At the HSE06-D3(BJ)//r²SCAN+rVV10 level, the etch step (*O)3Si(NH2) + HCl(g) → (*O)2SiCl(NH2) + *OH (HCl breaking the Si-O back bond) on α-cristobalite SiO₂(101) surface with 4.9 NH₂ groups per nm² (computational cell spanning 1.63 nm² in the surface plane) (remark: r2SCAN+rVV10 missed its lab check on barriers; a higher saddle may lie on the way; the surface is metastable, as it has a lower form) shows a saddle-point energy relative to the separated-reactant asymptote of 1.11 eV and a reverse barrier height of 0.34 eV.